Simulation summary

## amorphous SiSrO$_x$ (Si:Sr = 92:8)
r2SCAN+rVV10 results
remark: a learned potential made the glass
density ρ: 2.405 g/cm³
tensile modulus: 65.2 GPa
⟨CN_cation⟩: 4.16
avg. bond length: 1.735 Å
energy of formation: -3.00 eV per atom

## amorphous Ge–As–Te (27 at.% Ge, 36 at.% As and 37 at.% Te)
r2SCAN+rVV10 results
remark: a learned potential made the glass
density ρ: 5.208 g/cm³
tensile modulus: 27.5 GPa
mean coordination number: 2.94
avg. bond length: 2.578 Å
energy of formation: 0.0815 eV per atom

## amorphous Sb–Te (41 at.% Sb and 59 at.% Te)
r2SCAN+rVV10 results
remark: a learned potential made the glass
density ρ: 5.854 g/cm³
tensile modulus: 20.2 GPa
mean coordination number: 2.60
avg. bond length: 2.888 Å
energy of formation: 0.00858 eV per atom

## amorphous zirconium titanium oxide (Ti/(Zr+Ti) = 0.47)
r2SCAN+rVV10 results
remark: a learned potential made the glass
density ρ: 4.728 g/cm³
tensile modulus: 130 GPa
⟨CN_cation⟩: 6.11
avg. bond length: 2.054 Å
energy of formation: -3.48 eV per atom

## amorphous Ga–Ag–Se (13 at.% Ga, 9 at.% Ag and 78 at.% Se)
r2SCAN+rVV10 results
remark: a learned potential made the glass
density ρ: 4.898 g/cm³
tensile modulus: 21.3 GPa
avg. bond length: 2.479 Å
energy of formation: -0.133 eV per atom

## amorphous Ge–As–Sb–Te–Se (18 at.% Ge, 27 at.% As, 13 at.% Sb, 34.4 at.% Te and 7.6 at.% Se)
a learned potential results
density ρ: 5.262 g/cm³
atomic number density: 31.99 atoms/nm³
mean coordination number: 2.914

## amorphous Si60Al40 oxynitride with 26% N
a learned potential results
density ρ: 2.688 g/cm³
atomic number density: 80.25 atoms/nm³
⟨CN_cation⟩: 4.101

## amorphous Ag15Ge9Te56S20
r2SCAN+rVV10 results
remark: a learned potential made the glass
density ρ: 5.629 g/cm³
tensile modulus: 26.0 GPa
mean coordination number: 3.20
avg. bond length: 2.710 Å
energy of formation: 0.0101 eV per atom

## amorphous HfYLaO$_x$ (Hf:Y:La = 76:19:5)
r2SCAN+rVV10 results
remark: a learned potential made the glass
density ρ: 8.489 g/cm³
tensile modulus: 140 GPa
⟨CN_cation⟩: 6.38
avg. bond length: 2.163 Å
energy of formation: -3.77 eV per atom

## amorphous tin indium oxide (Sn$_{0.68}$In$_{0.32}$O$_{1.84}$)
r2SCAN+rVV10 results
remark: a learned potential made the glass
density ρ: 6.711 g/cm³
tensile modulus: 118 GPa
⟨CN_cation⟩: 5.85
avg. bond length: 2.100 Å
energy of formation: -1.76 eV per atom

## amorphous Zr$_{0.69}$Mg$_{0.31}$O$_x$
r2SCAN+rVV10 results
remark: a learned potential made the glass
density ρ: 4.973 g/cm³
tensile modulus: 141 GPa
⟨CN_cation⟩: 6.00
avg. bond length: 2.107 Å
energy of formation: -3.49 eV per atom

## amorphous In52Al35Ga8Zn5 oxide
r2SCAN+rVV10 results
remark: a learned potential made the glass
density ρ: 5.358 g/cm³
tensile modulus: 105 GPa
⟨CN_cation⟩: 4.92
avg. bond length: 2.005 Å
energy of formation: -2.27 eV per atom

## amorphous Si-Y-O-N (cation ratio Si:Y = 63:37, N/(N+O) = 0.17)
r2SCAN+rVV10 results
remark: a learned potential made the glass
density ρ: 3.621 g/cm³
tensile modulus: 98.8 GPa
⟨CN_cation⟩: 4.86
avg. bond length: 1.980 Å
energy of formation: -2.96 eV per atom

## amorphous Bi$_{0.62}$Ti$_{0.38}$O$_x$
r2SCAN+rVV10 results
remark: a learned potential made the glass
density ρ: 7.330 g/cm³
tensile modulus: 70.2 GPa
⟨CN_cation⟩: 5.62
avg. bond length: 2.182 Å
energy of formation: -2.18 eV per atom

## amorphous SiTiMgO$_x$ (Si:Ti:Mg = 87:7:6)
a learned potential results
density ρ: 2.248 g/cm³
atomic number density: 66.03 atoms/nm³
⟨CN_cation⟩: 4.048

## amorphous La65Hf35 oxide
r2SCAN+rVV10 results
remark: a learned potential made the glass
density ρ: 7.169 g/cm³
tensile modulus: 95.4 GPa
⟨CN_cation⟩: 6.51
avg. bond length: 2.350 Å
energy of formation: -3.75 eV per atom

## amorphous Al74Mg18Hf8 oxide
r2SCAN+rVV10 results
remark: a learned potential made the glass
density ρ: 3.817 g/cm³
tensile modulus: 147 GPa
⟨CN_cation⟩: 4.74
avg. bond length: 1.882 Å
energy of formation: -3.23 eV per atom

## amorphous Fe–B–P (60 at.% Fe, 18 at.% B and 22 at.% P)
r2SCAN results
remark: a learned potential made the glass
density ρ: 6.514 g/cm³
mean coordination number: 10.8
avg. bond length: 2.425 Å
energy of formation: -0.0823 eV per atom

## amorphous Fe–Cr–B (68 at.% Fe, 9 at.% Cr and 23 at.% B)
r2SCAN results
remark: a learned potential made the glass
density ρ: 7.185 g/cm³
mean coordination number: 12.1
avg. bond length: 2.463 Å
energy of formation: 0.0513 eV per atom

## amorphous Fe–B–P (67 at.% Fe, 25 at.% B and 8 at.% P)
r2SCAN results
remark: a learned potential made the glass
density ρ: 6.978 g/cm³
mean coordination number: 11.7
avg. bond length: 2.429 Å
energy of formation: -0.0643 eV per atom

## amorphous Si81Y19 oxide
r2SCAN+rVV10 results
remark: a learned potential made the glass
density ρ: 2.843 g/cm³
tensile modulus: 68.5 GPa
⟨CN_cation⟩: 4.35
avg. bond length: 1.791 Å
energy of formation: -3.11 eV per atom

## amorphous Ta$_{0.68}$Zr$_{0.17}$Hf$_{0.15}$O$_x$
r2SCAN+rVV10 results
remark: a learned potential made the glass
density ρ: 7.553 g/cm³
tensile modulus: 108 GPa
⟨CN_cation⟩: 6.00
avg. bond length: 2.022 Å
energy of formation: -3.22 eV per atom

## amorphous Ga$_{0.67}$Zn$_{0.19}$Zr$_{0.14}$O$_x$
r2SCAN+rVV10 results
remark: a learned potential made the glass
density ρ: 5.209 g/cm³
tensile modulus: 104 GPa
⟨CN_cation⟩: 4.74
avg. bond length: 1.949 Å
energy of formation: -2.20 eV per atom

## amorphous Si-Al-B-O-N (cation ratio Si:Al:B = 64:31:5, N/(N+O) = 0.58)
r2SCAN+rVV10 results
remark: a learned potential made the glass
density ρ: 2.869 g/cm³
tensile modulus: 178 GPa
⟨CN_cation⟩: 4.02
avg. bond length: 1.744 Å
energy of formation: -1.84 eV per atom

## amorphous Si$_{0.71}$B$_{0.29}$O$_x$
r2SCAN+rVV10 results
remark: a learned potential made the glass
density ρ: 2.101 g/cm³
tensile modulus: 53.5 GPa
⟨CN_cation⟩: 3.70
avg. bond length: 1.561 Å
energy of formation: -2.86 eV per atom

## amorphous Ta$_{0.7}$Te$_{0.3}$O$_x$
r2SCAN+rVV10 results
remark: a learned potential made the glass
density ρ: 6.794 g/cm³
tensile modulus: 72.3 GPa
⟨CN_cation⟩: 5.17
avg. bond length: 1.956 Å
energy of formation: -2.51 eV per atom

## amorphous TaHfO$_x$ (Ta:Hf = 95:5)
r2SCAN+rVV10 results
remark: a learned potential made the glass
density ρ: 7.657 g/cm³
tensile modulus: 107 GPa
⟨CN_cation⟩: 5.78
avg. bond length: 1.973 Å
energy of formation: -3.06 eV per atom

## amorphous Al62Y38 oxide
r2SCAN+rVV10 results
remark: a learned potential made the glass
density ρ: 4.032 g/cm³
tensile modulus: 129 GPa
⟨CN_cation⟩: 5.19
avg. bond length: 2.030 Å
energy of formation: -3.48 eV per atom

## amorphous InHfSnO$_x$ (In:Hf:Sn = 79:15:6)
r2SCAN+rVV10 results
remark: a learned potential made the glass
density ρ: 7.297 g/cm³
tensile modulus: 117 GPa
⟨CN_cation⟩: 5.83
avg. bond length: 2.152 Å
energy of formation: -2.10 eV per atom

## amorphous ZrTaO$_x$ (Zr:Ta = 95:5)
r2SCAN+rVV10 results
remark: a learned potential made the glass
density ρ: 5.690 g/cm³
tensile modulus: 132 GPa
⟨CN_cation⟩: 6.56
avg. bond length: 2.128 Å
energy of formation: -3.62 eV per atom

## amorphous Hf48La28Al24 oxide
r2SCAN+rVV10 results
remark: a learned potential made the glass
density ρ: 7.201 g/cm³
tensile modulus: 119 GPa
⟨CN_cation⟩: 6.04
avg. bond length: 2.175 Å
energy of formation: -3.64 eV per atom

## amorphous As27Ge27S26Se20
r2SCAN+rVV10 results
remark: a learned potential made the glass
density ρ: 4.001 g/cm³
tensile modulus: 24.8 GPa
mean coordination number: 2.80
avg. bond length: 2.374 Å
energy of formation: -0.116 eV per atom